Pd2CoNiO4 (P2/m), -4.5% uniaxial strain along [001] by DFT (PBEsol) -> longest distance from Pd to its first shell of neighbours 1.947 Å, mean transverse strain 1.889 %
PdNi3Ge2Si2 (Pm), at 2.5 GPa by DFT (PBEsol) -> longest distance from Pd to its first shell of neighbours 2.889 Å, change in volume -1.397 %
palladium nickel silicide PdNiSi₂ (Pmm2), -1.5% uniaxial strain along [001] by DFT (PBEsol) -> longest distance from Pd to its first shell of neighbours 2.823 Å, mean transverse strain 0.539 %
palladium chromium oxide PdCrO₂ (C2/m), +3% biaxial strain in the (001) plane by DFT (PBE) -> longest distance from Pd to its first shell of neighbours 2.022 Å, strain normal to the (001) plane -1.653 %
palladium nickel germanide PdNiGe₂ (P2₁/m), -0.75% uniaxial strain along [010] by DFT (PBEsol) -> longest distance from Pd to its first shell of neighbours 2.904 Å, mean transverse strain 0.297 %
IrRhPd₂ intermetallic (C2/m), -3% uniaxial strain along [001] by DFT (PBEsol) -> longest distance from Pd to its first shell of neighbours 2.753 Å, mean transverse strain 0.990 %
ordered Pd₂Ge₀.₇₅Si₀.₂₅ (Pmm2), at 8 GPa by r2SCAN meta-GGA -> longest distance from Pd to its first shell of neighbours 2.859 Å, change in volume -4.387 %
Ni₂PdIn₃ intermetallic (Cmmm), +2% biaxial strain in the (001) plane by r2SCAN meta-GGA -> longest distance from Pd to its first shell of neighbours 2.760 Å, strain normal to the (001) plane -1.260 %
PtPd2NiGe4 (Pm), -1.5% biaxial strain in the (001) plane by DFT (PBE) -> longest distance from Pd to its first shell of neighbours 3.016 Å, strain normal to the (001) plane 1.767 %
platinum palladium silicide PtPdSi₂ (Pmn2₁) by r2SCAN meta-GGA -> longest distance from Pd to its first shell of neighbours 2.924 Å
CoPd₂Ni₃ intermetallic (Amm2) by DFT (PBE) -> longest distance from Pd to its first shell of neighbours 2.672 Å
Fe₃Co₈Pd intermetallic (P2/m), +2% biaxial strain in the (010) plane by DFT (PBEsol) -> longest distance from Pd to its first shell of neighbours 2.597 Å, strain normal to the (010) plane -2.644 %